| crystal | symmetry | theory | remark | mixing energy relative to Te₂As₂Se and Te₂P₂Se in the R-3m structure [meV atom⁻¹] |
|---|---|---|---|---|
| Te4As3PSe2 | Cm | HSE06+D3(BJ) | doubtful: it includes the strain energy of another functional's geometry | 4.653 |